Simulation summary

Crystal, Symmetry, Method, Result
potassium strontium rhodium oxide K₃Sr₂RhO₆, C2/m, r2SCAN shifted to the HSE06 gap, refractive index at 589 nm (along b) 0.93; refractive index at 589 nm (at 3° from a) 1.81; refractive index at 589 nm (nearly perpendicular to the ab plane) 2.32
2H-lanthanum dibromide, -, r2SCAN+rVV10 shifted to the HSE06 gap, refractive index at 589 nm (across c) 3.94; refractive index at 589 nm (along c) 2.28
sodium yttrium scandium selenide Na₃YSc₂Se₆, C2/m, r2SCAN shifted to the HSE06 gap, refractive index at 589 nm (perpendicular to the ab plane) 2.45; refractive index at 589 nm (along b) 2.70; refractive index at 589 nm (along a) 2.70
LiMn(SO₄)F, P1̄, r2SCAN+U shifted to the HSE06 gap, refractive index at 589 nm (at 18° from c) 1.58; refractive index at 589 nm (at 47° from a) 1.60; refractive index at 589 nm (at 39° from b) 1.60
cesium samarium bismuth telluride Cs₃Sm₂BiTe₆, C2/m, r2SCAN+rVV10 shifted to the HSE06 gap, refractive index at 589 nm (perpendicular to the ab plane) 2.82; refractive index at 589 nm (along b) 3.14; refractive index at 589 nm (along a) 3.14
V2Se3, C2/m, r2SCAN+rVV10 shifted to the HSE06 gap, refractive index at 589 nm (at 18° from c) 3.26; refractive index at 589 nm (at 50° from a) 3.59; refractive index at 589 nm (at 42° from b) 3.61
strontium carbonate, P2₁/m, r2SCAN shifted to the HSE06 gap, refractive index at 589 nm (at 21° from c) 1.51; refractive index at 589 nm (at 8° from b) 1.69; refractive index at 589 nm (at 40° from a) 1.70
Cs₂Pb₂TeS₂, C2/m, r2SCAN shifted to the HSE06 gap + spin-orbit coupling, refractive index at 589 nm (at 52° from c) 2.43; refractive index at 589 nm (along b) 2.31; refractive index at 589 nm (at 23° from a) 2.42